First-principles data

Crystal; Space group; Case; experiment; Method; Remark; Result
NaSi (sodium silicide); #156; -; -; r2SCAN+D4; -; ΔE_f 0.0 eV per atom
AuNb6Ta; #200; -; -; DFT-PBEsol; -; "longitudinal wave velocity of the polycrystalline aggregate 5.119 km s⁻¹; transverse elastic wave velocity in the polycrystal 2.522 km s⁻¹; Debye temperature Θ_D from the average sound velocity 323.9 K"
AlHf2C MAX phase; #194; using the Hf2GaC cell parameters; -; DFT (LDA); -; DOS within ~0.2 eV of E_F 0.305 states/eV per atom
BiSc3SeTe5; #8; -; -; r2SCAN+rVV10; -; "shortest Se nearest-neighbour distance 2.863 Å; longest center-to-vertex distance in the Se coordination polyhedron 3.335 Å"
HfO2; P42/nmc; +5.4% shear strain between [001] and [110]; unstrained HfO2 (monoclinic, P21/c): band gap = 5.7 eV; DFT-PBEsol; -; theoretical bandgap 4.7 eV
Sn2Pb3CdS6; #6; at p = 1.5 GPa; -; DFT-PBEsol; -; "unit-cell edge length a 5.781 Å; cell length b 4.024 Å; cell parameter along the c axis 12.14 Å; ρ_calc 6.844 g/cc; mean NN distance 2.783 Å; shortest Sn nearest-neighbour distance 2.743 Å"
Ga2Al2PBi3; Amm2; -; -; PET-OMat-S (machine-learned potential); without LO-TO splitting; maximum zone-center phonon frequency (no LO-TO splitting) 359 cm⁻¹
Zr2Hf2As; #164; -; -; HSEsol; -; DOS within ~0.2 eV of E_F 0.534 states/eV per atom
CsHSe; P21/m; -; -; DFT-r2SCAN; -; V/N 34 Å³ per atom
SiGe; #8; -; -; PET-MAD-S 1.6 (machine-learned potential); -; V/N 21 Å³ per atom
Bi2CaO4; #12; -; -; DFT-r2SCAN; -; theoretical bandgap 2.2 eV
Al3Rh2Ru; #123; -; -; DFT-HSE06; -; "C33 411.1 GPa; C44 119.6 GPa; Poisson's ratio (Hill) 0.256; longitudinal wave velocity of the polycrystalline aggregate 6.903 km s⁻¹; transverse elastic wave velocity in the polycrystal 3.956 km s⁻¹; Debye temperature Θ_D from the average sound velocity 555.2 K"
Sn2CaTe3; #164; -; -; DFT-PBEsol; -; ΔE_f -0.7 eV per atom
Ag2Ti; #191; -; -; optB88-vdW; -; V/N 17 Å³ per atom
B3PAsSb; #8; -; -; evGW0@r2SCAN; -; theoretical bandgap 1.3 eV
TlKI2; #160; -; -; DD-r2SCANH; -; theoretical E_g (direct) 4.663 eV